First-principles data

formula  symmetry  theory  result
CdGe3Te4  Pm  r2SCAN+rVV10  formation enthalpy -0.12 eV per atom
WCo7  P-6m2  r2SCAN meta-GGA  ρ 11.17 g/cm^3; energy relative to the most stable decomposition products 161 meV/atom; atomisation energy per atom 4.97 eV per atom; electronic DOS g(EF) 0.96 per eV per atom